Simulation summary

With r2SCAN+rVV10, we obtain for CuBi2RbSe3S [Cmcm] a bulk modulus B_0 of 45 GPa.
Calculations on GaCoTb [Pnma] with PBE yield a bulk modulus B_0 of 98 GPa.
With r2SCAN, we obtain for β-GaNaO2 a bulk modulus B_0 of 82 GPa.
Calculations on V-phase AlSc2Si2 with r2SCAN yield a bulk modulus B_0 of 108 GPa.
With r2SCAN+rVV10, we obtain for HgCs2SiO4 [C2] a bulk modulus B_0 of 59 GPa.
Calculations on AlLiO2 [C2/m] with r2SCAN yield a bulk modulus B_0 of 171 GPa.
Calculations on CsCl-type GdCd [Pm-3m] with r2SCAN yield a bulk modulus B_0 of 57 GPa.
With r2SCAN, we obtain for TiNiF6 [R-3] a bulk modulus B_0 of 24 GPa.
Calculations on Ga3ZnCoGd [Cmcm] with r2SCAN+rVV10 yield a bulk modulus B_0 of 99 GPa.
Calculations on Ni3V2Si [P6_3/mmc] with r2SCAN yield a bulk modulus B_0 of 216 GPa.
Calculations on Mo6Rb2Se3S3 [P-6] with r2SCAN+rVV10 yield a bulk modulus B_0 of 40 GPa.
With r2SCAN, we obtain for Ru6Th2BC [Fm-3m] (no spin) a bulk modulus B_0 of 226 GPa.